C₁₀H₁₈P₂Sn in C2/c; r2SCAN+rVV10; electron effective mass for density of states calculations: 1.0 m_0; electron effective density of states (Nc) at 300 K: 2.6e+19 cm⁻³; CB1–CB2 separation: 0.36 eV; hole mass: 2.0 m_0; hole DOS mass m_dh: 7.5 m_0; hole effective density of states (Nv) at 300 K: 5.2e+20 cm⁻³